Calculated properties

| formula | case | theory | remark | core-level In 3d binding-energy shift (relative to its element's mean in the defect-free film) [eV] |
|---|---|---|---|---|
| low-density amorphous structure of InGaZnO$_4$ at 5.53 grams per cubic centimetre | In atom (neighbours O at 2.01, 2.02, 2.10 and 2.24 Å; nearest metal Zn at 3.09 Å; 2.17 Å from the defect) at an O vacancy (charge +2; the missing O was bonded to 2 In and 1 Ga; nearest metals In at 2.2 Å, Ga at 2.3 Å, In at 2.4 Å, In at 3.3 Å and Ga at 3.6 Å) | HSE06 ΔSCF on r2SCAN geometries | not checked against measurements; a learned potential made the glass; without the cell's charged background, about 0.2 eV higher per unit of positive charge | 0.96 |